At the HSE06 level, Ge3SnO8 [P2/m] shows a theoretical smallest direct gap of 3.119 eV.

According to PBE, VSe2 (vanadium diselenide) [P-3m1] (+6.75% shear deformation between [11-20] and [1-100]) has a total magnetic moment per atom of 0.00 μ_B/atom.

At the MACE-MPA-0 (machine-learned potential) level, RhAuBi4 [I422] shows a stiffness matrix element C44 of 5.87 GPa, a Hill-averaged Poisson ratio of 0.432, a polycrystalline longitudinal sound velocity of 2.615 km s⁻¹, a polycrystalline transverse sound velocity of 0.903 km s⁻¹ and a Debye temperature (elastic) of 103.9 K.

At the r2SCAN level, Ni3Al2Sb2 [Cm] (+1.2% shear deformation between [001] and [010]) shows a theoretical electronic band gap of 0.00 eV.